Calculated properties

Task: estimate the r2SCAN+rVV10 result for the etch step (*CH2)(*O)2SiF + H(g) → (*CH2)(*O)SiF• + *OH (H• breaking the Si-O back bond, from the O side; CH2 in place of one of the site's O neighbours) on low-cristobalite SiO2(101) carrying 4.9 single silanol (≡Si–OH) sites per nm² (1.63 nm² surface cell).
Answer: length of the new O-H bond in the product 0.97 Å